First-principles data

r2SCAN+rVV10 run on amorphous HfO2 with 6.7 OH per nm², band of the bend of OH bonded to two Hf (the 4th highest in wavenumber of 5 such; 2 modes per cell), 1.2 nm² cell (remark: not checked against measurements; one small patch, and a learned potential made the glass) finished: IR intensity per cell with the field normal to the surface = 45 km/mol